thermal ALD of CuAl2 on Al-terminated θ-CuAl2(001) from [CuCl]3, then AlH(CH3)2, doses: 10 Pa for 2 s then 100 Pa for 10 s, with 5 s purges by a mean-field microkinetic model on RPBE//rev-vdW-DF2 (worse than guessing on published processes) (remark: this model missed its lab check; growth from the precursor alone may be false; saturation is unsure, as dense layers rebuild the surface; unlimited, CVD-like growth from an endless supply of gas, off the film's composition; the amount may depend on the film's assumed reach) => net Al growth per cycle (100 °C) 39 atoms/nm², net Cu growth per cycle (100 °C) 38 atoms/nm²
α-cristobalite SiO2(101) with 4.9 single silanols per nm², surface O atom (bonded to H, and to Cl of the adsorbate; accepting an H bond from O, donating an H bond to O; 1.4 Å above the adsorbate-free surface's top heavy atom) beside reacted ClF3 (split into ClF2HO (with OH from the slab, with no bond to the surface) and F (on Si)), coverage 0.61 per nm² by r2SCAN+rVV10 (remark: other products may be lower) => bond length O-H 0.98 Å, bond length O-Cl (to the adsorbate) 1.73 Å, hydrogen-bond length from H to its acceptor (donated to O) 1.82 Å, hydrogen-bond length from H to its acceptor (accepted from O) 1.82 Å
O + Hf system (two neutral atoms in free space), lowest electronic state found, the interaction energy over the bare nuclei's repulsion by scalar-relativistic r2SCAN (remark: not checked against measurements) => screening function (0.5 Å apart) 0.0508, screening function (0.6 Å apart) 0.0332, screening function (0.7 Å apart) 0.0214
fluorinated beta-Ga<sub>2</sub>O<sub>3</sub>(010), 11.6 F/nm², reaction Ga* + 3 F* + 2 CH3OH(g) → Ga vacancy + GaF(OCH3)2(g) + 2 HF(g) at a top Ga atom (originally bonded to 3 F and 2 O), 1.37 nm² cell by RPBE//r2SCAN+rVV10 (remark: r2SCAN+rVV10 missed its lab check on which materials etch; the surface is metastable, as it has a lower form) => overall reaction energy per atom removed 2.78 eV
monoclinic HfO<sub>2</sub>, Mo replacing Hf, net spin 2 μB at charge 0 and 3 μB at charge -1 by HISS (remark: the host also self-traps holes; such values missed their lab check) => vertical emission energy if radiative (hole capture at charge -1) 3.01 eV, vertical photoionization energy (hole release from charge 0) 5.94 eV
loss of one H atom from adsorbed AlHCl₂ to the Al/Co-terminated CoAl(110) surface, leaving AlCl₂* and H* by RPBE//rev-vdW-DF2 (remark: this method puts whole depositions too far uphill) => reaction energy (each species adsorbed separately) -0.10 eV
shorted MIM structure with TiN(001) plates and a (001)-oriented P4mm BaTiO<sub>3</sub> insulator, 16 cation planes thick, ending in TiO2 below and BaO above, rock-salt TiN strained to fit the film, abrupt single-domain model by PBEsol on r2SCAN+rVV10 geometries (remark: not checked against measurements; the electrode is strained by up to 6.1%; carriers spilled into the film in r2SCAN+rVV10, so barriers and fields reflect a pinned band edge, not the interface; rough, as the potential in the film isn't linear; such voltages were far off in lab checks, mostly with the wrong sign) => built-in voltage (top electron barrier minus bottom, at zero displacement field) -0.30 V
non-crystalline InGaZnO<sub>4</sub>, Ga atom (bonded to 4 O; 2.29 Å from the defect) at an O vacancy (charge +2; the missing O was bonded to 2 Ga and 1 Zn; nearest metals Ga at 2.3 Å, Zn at 2.4 Å, Ga at 2.4 Å, Ga at 3.1 Å and In at 3.5 Å) by DFT (r2SCAN) (remark: not checked against measurements; a learned potential made the glass; without the cell's charged background, about 0.2 eV higher per unit of positive charge; with the core hole its sign may differ) => initial-state Ga 1s binding-energy shift (relative to its element's mean in the defect-free film) 0.37 eV, initial-state Ga 1s binding-energy shift (relative to the same atom without the defect) 0.48 eV
loss of one O atom from adsorbed CO<sub>2</sub> to the Al/Sc-terminated Al<sub>3</sub>Sc(111) surface, leaving CO* and O* by r2SCAN+rVV10//rev-vdW-DF2 (remark: not checked against measurements) => reaction energy (each species adsorbed separately) -1.35 eV
a-InGaZnO (In:Ga:Zn = 1:3:2), H atom (of a hydroxyl; nearest O at 0.971 and 2.37 Å; its O has Ga at 1.94 Å (which has 5 O), Ga at 2.00 Å (5 O)) at an O vacancy holding two H (charge +2; as one H on metal and a hydroxyl; the missing O was bonded to 1 In, 1 Ga and 2 Zn; nearest metals Ga at 1.7 Å, Zn at 2.1 Å, Zn at 2.3 Å, In at 2.8 Å and Ga at 3.5 Å) by LAK on r2SCAN geometries (remark: such values missed their lab check, which had only other elements; a learned potential made the glass) => quadrupole coupling C_Q of ²H 0.285 MHz, field-gradient asymmetry η 0.10
CoCp2 adsorbed on a free monolayer of MoS2, with one top S in 16 missing, coverage 0.72 per nm², intact by r2SCAN+rVV10 (remark: not checked against measurements; the gap nearly closes, so it's sensitive to the cell and method) => adsorption energy (negative if bound) -1.21 eV
reaction Ta((CH3)3CN)(N(CH3)2)2(NH3)* → Ta((CH3)3CN)(N(CH3)2)2(NH2)* + H* on N-terminated ε-TaN(10-11) by RPBE//rev-vdW-DF2 (remark: this method puts whole depositions too far uphill) => reaction energy (each species adsorbed separately) -0.22 eV
gaseous Ti(NCO)(OMe)3, name: (isocyanato)trimethoxotitanium by binary-encounter-Bethe (BEB) theory on Hartree-Fock orbitals with an ωB97M-V threshold (remark: not checked against measurements; Hartree-Fock's electronic state may differ from DFT's) => electron-impact ionization rate coefficient (Maxwellian electrons, kT = 2 eV) 2.7e-16 m³/s, electron-impact ionization rate coefficient (Maxwellian electrons, kT = 3 eV) 2.5e-15 m³/s, electron-impact ionization rate coefficient (Maxwellian electrons, kT = 5 eV) 1.8e-14 m³/s, electron-impact ionization rate coefficient (Maxwellian electrons, kT = 10 eV) 1.1e-13 m³/s
unsupported (010) nanosheet comprising 6 cationic layers of orthorhombic Pca21-ZrO<sub>2</sub>, polar axis c, with 3 H2O taken up on each face per 27 Å² cell by r2SCAN on r2SCAN+rVV10 geometries (remark: not checked against measurements) => energy relative to the bulk monoclinic (P21/c) phase and free H2O at 0 K -92.0 meV per cation, energy of the crystal that it was cut from relative to the bulk monoclinic (P21/c) phase 50.0 meV per cation
gas-phase ion-pair dissociation e⁻ + CrOF → CrO⁺ + F⁻ + e⁻ by CCSD(T)//ωB97X-D3(BJ) (remark: not checked against measurements; some of this molecule's thresholds have a large triples correction; spin-contaminated) => thermochemical threshold energy at 0 K 10.60 eV
amorphous InZnO_x (In/Zn = 1/1), O atom (of a hydroxyl; neighbours In at 2.15 Å (which has 6 O), In at 2.18 Å (6 O), In at 2.54 Å (6 O); H at 0.993 Å; 0.99 Å from the defect) at interstitial H (charge +1; as a hydroxyl; nearest metals In at 2.6 Å, Zn at 2.6 Å, In at 2.7 Å, In at 2.9 Å and In at 3.0 Å), 1 eV broadening, energy scale calibrated to ZnO's measured peak by LAK with a full core hole on r2SCAN geometries (remark: not checked against measurements; a learned potential made the glass; includes a lasting rearrangement of the glass) => peak cross-section of the O K-edge absorption (1st of 3 peaks) 0.87 Mb, peak cross-section of the O K-edge absorption (2nd of 3 peaks) 0.96 Mb, peak cross-section of the O K-edge absorption (3rd of 3 peaks) 0.87 Mb
bare (010) surface of NiSi (space group Pnma, b < a and b < c), surface Ni atom (bonded to H and 4 Si, and to Al of the adsorbate; 0.2 Å above the adsorbate-free surface's top heavy atom) beside intact adsorbed AlH3(NMe3), coverage 0.89 per nm² by r2SCAN+rVV10 (remark: the thin slab distorts; the surface is metastable, as it has a lower form; at best metastable, as a reacted form is lower) => bond length Ni-H 1.62 Å, shortest bond length Ni-Si 2.26 Å, longest bond length Ni-Si 2.42 Å, bond length Ni-Al (to the adsorbate) 2.34 Å
gas-phase dissociative electron attachment e⁻ + GeH2(NHMe2) → GeH(NHMe2)⁻ (as loosely held pieces) + H by CCSD(T)//ωB97X-D3(BJ) (remark: not checked against measurements) => thermochemical threshold energy at 0 K 2.68 eV
bare tungsten(110), bis(cyclopentadienyl)dihydridomolybdenum adsorbed on a full inhibitor layer of acetic acid (bound by AcOH → C2H3O2* + ½ H2; 7.4 per nm²), less one molecule per cell,, 1.48 nm² cell by r2SCAN+rVV10 (remark: not checked against measurements) => molecular adsorption energy (negative if bound) -0.44 eV
Ge, interstitial Fe, charge +1, 3 unpaired electrons, no free-carrier scattering, 1e20 defects/cm³ by r2SCAN + T-matrix and Boltzmann transport (remark: this method missed its lab check on dopants that give free carriers; leaves out scattering by the defect's spin or reorientation; rough, as its electronic state depends on the k-points; rough, as an atom is too loosely held to be harmonic) => mean phonon-defect scattering rate from the force-constant change alone (0.5 THz) 0.060 ns⁻¹, mean phonon-defect scattering rate from the force-constant change alone (1 THz) 3.7 ns⁻¹, mean phonon-defect scattering rate from the force-constant change alone (1.5 THz) 41 ns⁻¹, mean phonon-defect scattering rate from the force-constant change alone (2 THz) 44 ns⁻¹, mean phonon-defect scattering rate from the force-constant change alone (3 THz) 29 ns⁻¹, mean phonon-defect scattering rate from the force-constant change alone (4 THz) 27 ns⁻¹
dissociative electron attachment to gas-phase Ir(SiH<sub>3</sub>) giving Ir⁻ + SiH<sub>3</sub> by CCSD(T)//ωB97X-D3(BJ) (remark: not checked against measurements) => thermochemical threshold energy at 0 K 1.43 eV
monoclinic Ca<sub>5</sub>Pd<sub>2</sub> (space group C2/c), r2SCAN structure, axes b < c < a by hybrid DFT (HSE06) => product ρλ of resistivity and mean free path (constant mean free path, from the conductivity's mean over directions) 24.5 ×10⁻¹⁶ Ω m²
gaseous AsH2(CF3), name: (trifluoromethyl)arsine by CCSD(T)//ωB97X-D3(BJ) => vertical ionization energy 10.93 eV, adiabatic ionization energy 10.11 eV
CH₂CNHC(a) → CH₂CNC(a) + H(a) on the Co(0001) facet by r2SCAN+rVV10//rev-vdW-DF2 (remark: the same calculation in rev-vdW-DF2 missed its lab check) => activation barrier from the adsorbed reactant 1.22 eV